Calculated properties

When AgBaF4 (space group Cmcm, #63) is calculated with DFT (r2SCAN), the real part of the dielectric constant at a wavelength of 633 nm is -1.3 and the imaginary part of the dielectric function at 633 nm is 0.42.
We ran DFT (r2SCAN) on Ru2ScTa (space group Pmma, #51) and found that its real part of the dielectric constant at a wavelength of 633 nm is 11 and its imaginary part of the dielectric function at 633 nm is 27.